DFT results

crystal	space group	case	functional	remark	result
cubic Laves phase Pt2Pr	-	negative charge carriers (e⁻)	HSE06	-	S (300 K, doping 1e+18 cm⁻³) 6 μV/K; S (300 K, doping 1e+19 cm⁻³) 6 μV/K; S (300 K, doping 1e+20 cm⁻³) 6 μV/K; S (300 K, doping 1e+21 cm⁻³) 4 μV/K
Zr2FePdBi2 intermetallic	No. 122	positive charge carriers (holes)	HSE06 with spin–orbit coupling	-	S (300 K, doping 1e+18 cm⁻³) 656 μV/K; S (300 K, doping 1e+19 cm⁻³) 458 μV/K; S (300 K, doping 1e+20 cm⁻³) 265 μV/K; S (300 K, doping 1e+21 cm⁻³) 106 μV/K
sodium neptunium oxide (Na5NpO6)	No. 12	negative charge carriers (e⁻)	HSE06 with spin–orbit coupling	The electrons are so heavy that they may hop rather than move in bands, which the calculation assumes	S (300 K, doping 1e+20 cm⁻³) -418 μV/K; S (300 K, doping 1e+21 cm⁻³) -213 μV/K
Bi2O5Te	No. 39	negative charge carriers (e⁻)	HSE06 with spin–orbit coupling	-	S (300 K, doping 1e+21 cm⁻³) -6 μV/K
Ba5Nb2O9(O2)	C2/c	electrons	r²SCAN with spin–orbit coupling	-	S (300 K, doping 1e+18 cm⁻³) -606 μV/K; S (300 K, doping 1e+19 cm⁻³) -407 μV/K; S (300 K, doping 1e+20 cm⁻³) -211 μV/K; S (300 K, doping 1e+21 cm⁻³) -63 μV/K
lanthanum palladium arsenide (LaPdAs)	No. 194	negative charge carriers (e⁻)	r²SCAN with spin–orbit coupling	The undoped crystal's own electrons and holes change the coefficient by 10 μV/K or more up to 10²¹ per cm³ at 300 K, up to 10²¹ at 600 K and up to 10²¹ at 900 K, and the second set's often at heavier doping and lower temperature too. Those values, of which some even have their sign reversed, hang on the overlap, and on giving electrons and holes the same relaxation time. r2SCAN can close a real gap. HSE06 gives these bands no gap	S (300 K, doping 1e+18 cm⁻³) -8 μV/K
thallium lead molybdenum oxide (Tl2PbMo2O8)	No. 166	positive charge carriers (holes)	HSE06 with spin–orbit coupling	-	S (300 K, doping 1e+18 cm⁻³) 712 μV/K; S (300 K, doping 1e+19 cm⁻³) 514 μV/K; S (300 K, doping 1e+20 cm⁻³) 317 μV/K; S (300 K, doping 1e+21 cm⁻³) 131 μV/K
barium strontium bismuth oxide (BaSrBi2O6)	No. 4	negative charge carriers (e⁻)	HSE06 with spin–orbit coupling	-	S (300 K, doping 1e+21 cm⁻³) -30 μV/K
Ba3Ge2N2	P21/m	electrons	r²SCAN with spin–orbit coupling	The undoped crystal's own electrons and holes change the coefficient by 10 μV/K or more up to 10²¹ per cm³ at 300 K, up to 10²¹ at 600 K and up to 10²¹ at 900 K, and the second set's often at heavier doping and lower temperature too. Those values hang on the overlap, and on giving electrons and holes the same relaxation time. r2SCAN can close a real gap. HSE06 gives these bands no gap	S (300 K, doping 1e+20 cm⁻³) -5 μV/K
LaAgTiO4	P4/nmm	holes	HSE06 with spin–orbit coupling	-	S (300 K, doping 1e+18 cm⁻³) 684 μV/K; S (300 K, doping 1e+19 cm⁻³) 485 μV/K; S (300 K, doping 1e+20 cm⁻³) 289 μV/K; S (300 K, doping 1e+21 cm⁻³) 124 μV/K
yttrium palladium silicide (Y3Pd2Si3)	No. 63	positive charge carriers (holes)	HSE06 with spin–orbit coupling	-	S (300 K, doping 1e+20 cm⁻³) 2 μV/K; S (300 K, doping 1e+21 cm⁻³) 2 μV/K
LaYCu2O2S2	P4mm	electrons	HSE06 with spin–orbit coupling	-	S (300 K, doping 1e+19 cm⁻³) -192 μV/K; S (300 K, doping 1e+20 cm⁻³) -62 μV/K